At the DFT-PBE level, Ga_{Zn} in ordered Zn2Sn0.5Si0.5O4 [I-4] (site fraction 1/8) (remark: doubtful: it includes the strain energy of another functional's geometry) shows an energy of substitution of 0.34 eV. According to DFT (LDA), Ga_{Cd} in ordered Cd0.5Hg0.5S [P-4m2] (site fraction 1/8) has an energy of substitution of 0.12 eV. At the TPSS level, Cd_{Mg} in SrMg2Sb2 [P-3m1] (site fraction 1/12) (remark: doubtful: it includes the strain energy of another functional's geometry) shows an energy of substitution of 0.72 eV. According to DFT-PBE, Al_{Si} (site 2 of 3) in WSiC2 [P3m1] (site fraction 1/12) has an energy of substitution of 0.09 eV.